DFT results

HSE06 gives substitutional molybdenum in diamond-cubic germanium (space group Fd-3m, no. 227) (at the measured lattice, charge 0, spin 1, about Td symmetry, nucleus: Ge with 4 Ge at 2.45 Å, 4.03 Å from the atom with the most spin, mean of 12 alike) (remark: the isotropic part lacks core polarization) a ⁷³Ge isotropic HF parameter a of -5.71 MHz and a ⁷³Ge axial hyperfine parameter b (defined by A∥ = a + 2b) of -0.28 MHz.
PBEsol on HSE06 geometries predicts that an interstitial hydrogen atom next to an yttrium-for-germanium substitution in α-quartz germanium dioxide (space group P3121, no. 152) (charge +1, spin 1/2, about C1 symmetry, nucleus: Ge with 4 O at 1.72 to 1.79 Å, 1.79 Å from the atom with the most spin) (remark: a lower, rearranged state exists; the isotropic part lacks core polarization) has a ⁷³Ge isotropic HF parameter a of 24.2 MHz and a ⁷³Ge axial hyperfine parameter b (defined by A∥ = a + 2b) of 0.33 MHz.